Simulation summary

With r²SCAN, we obtain for the (0001) surface of AlB2-type MgB2 a surface formation energy of 2.09 J m-2.
Calculations on Y7Pt3 (P63mc) with r²SCAN yield a largest atom-resolved magnetic moment of 0.21 μB, a μ_0M of 0.11 T and a spin polarization ratio at the Fermi energy (absolute value) of 24 %.
Calculations on Ho2 Ni1 Si1 (Amm2) (spin-orbit: if heavy) with linear response in r²SCAN yield an electron-phonon mass enhancement parameter λ of 0.37.
With r²SCAN+rVV10, we obtain for cubic BaCl2 a shear elastic modulus of 13 GPa and an elastic modulus of 36 GPa.
Calculations on Be1 O2 Zn1 (Pna2_1) with HSEsol yield a high-frequency dielectric constant ε_∞ of 3.39, a min ω_opt(Γ) of 131 1/cm and a highest zone-centre vibrational frequency including the LO shift of 941 1/cm.
With LDA, we obtain for the (130) surface of Ge2 Sc1 (Cmcm) a surface formation energy of 1.35 J m-2.
Calculations on Ca1 Cu1 Mg30 O32 (P4/mmm) with r²SCAN+U yield a volume per atom of 9.4 Å³ per atom.
With r²SCAN+rVV10, we obtain for Sn1 Te4 Zr1 (Cmc2_1) a volume per atom of 32.0 Å³ per atom.
Calculations on kaolinite Al2Si2O5(OH)4 with r²SCAN+D4 yield a ΔE_f of -2.45 eV/atom. Experimentally, Al2Si2O5(OH)4 (P1) has a formation enthalpy of -4098.6 kJ/mol (kaolinite, 298 K).
With r²SCAN, we obtain for the (112) surface of Al8 Mo3 (C2/m) a work function φ of 4.33 eV.
With HSE06, we obtain for LaGaTe2 (Pmc21) a volume per atom of 31.4 Å³ per atom.
With r²SCAN, we obtain for the (010) surface of Co4 Fe5 Ge1 (C2/m) a surface formation energy of 2.41 J m-2.